MgGeP2 in Cm, monoclinic / DFT (r2SCAN) / energy relative to the ordered I-42d structure 153.9 meV/atom
LaTiZr6 in P-6m2 / DFT (r2SCAN) / density 6.368 g cm⁻³ / mean NN distance 3.171 Å / a-axis length 6.527 Å / lattice parameter c 5.189 Å / average La-site bond length (12 nearest neighbors) 3.260 Å
V12Sn2SiGe in Fm-3, cubic / DFT (PBEsol) / density of states N(E) averaged over approximately E_F ± 0.4 eV 1.240 states/eV per atom
AgBC4N4 in P-43m, cubic / r2SCAN+rVV10 / median optical excitation energy 8.268 eV
Li3NbSeTe3 in R3m, rhombohedral / DFT (r2SCAN) / softest optical mode frequency at q = 0 (negative if unstable) 35.41 1/cm
LaZrNbO6 in P-31c, trigonal, in the unit cell of LaTiNbO6 / SevenNet-l3i5 (machine-learned potential) / bulk modulus B 171 GPa
UAsSe in P4/nmm, tetragonal / DFT (r2SCAN) / density of states N(E) averaged over approximately E_F ± 0.2 eV 0.697 states/eV per atom / spin polarisation in the vicinity of the Fermi level 81.21 % / largest atomic spin magnetic moment 2.538 μ_B [measured: ordered moment 1.36 μB (for U, neutron diffraction)]
W2Ru5Co in Amm2, orthorhombic / hybrid DFT (HSE06) (remark: without LO-TO splitting) / maximum zone-center phonon frequency (no LO-TO splitting) 286 1/cm